With r2SCAN with semicore states, we obtain for a Zn atom (bonded to 5 O at 2.02 to 2.21 Å) in amorphous InGaZnO4 (cooled at 270 K/ps) (defect-free, quenched sample 3) (remark: such values missed their lab check; a learned potential made the glass) a quadrupole coupling C_Q of ⁶⁷Zn of 19.5 MHz. Calculations on the reaction Si2H6(g) → SiH3* + SiH3* (dissociative adsorption; SiH3 goes to the Ge atom and SiH3 to the Si atom) at neighbouring atoms of two dimers in one row (bare Si and bare Ge) on otherwise H-covered Si(001)-2×1 (2.36 nm² cell) with r2SCAN+rVV10 yield a length of the new Si-Ge bond in the product of 2.37 Å and a length of the new Si-Si bond in the product of 2.35 Å. Calculations on a Si atom (bonded to 3 O at 1.64 to 1.73 Å and 1 Al at 2.43 Å; 3.1 Å from the defect's centre; 0.4 Å into the amorphous Al2O3 from the interface) at an O vacancy with added H (charge -1; 1.2 Å into the amorphous Al2O3 from the interface) in a stack of a-Al2O3 on a-SiO2 with HSE06 ΔSCF (remark: atoms' shifts narrowly missed their lab check; one small model of the interface; atoms move off their sites; the frozen core made Si's shifts 12% too large in test molecules; includes this model's interface dipole) yield a core-level Si 2p binding-energy shift (relative to the mean line inside the amorphous SiO2 without the defect) of -2.60 eV. With scalar-relativistic CCSD(T), we obtain for the isolated neutral Ge–Br diatomic system (lowest electronic state found, relative to the separate atoms) (remark: not checked against measurements) an interaction energy (1.8 Å apart) of 0.161 eV and an interaction energy (2 Å apart) of -2.475 eV. Calculations on RuH(PF3)(ads) → Ru(PF3)(ads) + H(ads) on Al-terminated RuAl(100) with rev-vdW-DF2 (remark: this method missed its lab check) yield an activation barrier from the adsorbed reactant of 0.75 eV. With B2GP-PLYP-D3(BJ)//ωB97X-D3(BJ), we obtain for the gas-phase ion-pair formation e⁻ + GeMe3(iPr) → GeMe2(iPr)⁺ + CH3⁻ + e⁻ (remark: not checked against measurements) a thermochemical threshold energy at 0 K of 9.59 eV. With r²SCAN, we obtain for an O vacancy holding one H in amorphous In-Zn oxide (In:Zn = 2:1) (charge -1, with H bonded to Zn at 1.80 Å, In at 1.92 Å, Zn at 2.15 Å, and 2.60 Å from the nearest O) (remark: a learned potential made the glass; this method's wavenumbers just missed their lab check) a highest harmonic wavenumber of H of 1354 cm-1 and a Bader charge of H of -0.49 e. With transition-state theory on rev-vdW-DF2//r2SCAN+rVV10, we obtain for the reaction Ru(acac)2(CO)2 → C12H13O6Ru* + H* (by C-H scission; Ru(acac)2(CO)2 = bis(acetylacetonato)dicarbonylruthenium) on bare W(110) (1.48 nm² cell, gas at 10 Pa) (remark: this method missed its lab check on sticking probabilities; a lower path may exist; crowded by its periodic images; the adsorbed molecule has a nearly broken bond) a Arrhenius activation energy of the reaction from the adsorbed state (250 °C) of 1.52 eV and a log10 of the rate constant of the reaction from the adsorbed state in s⁻¹ (250 °C) of -1.2.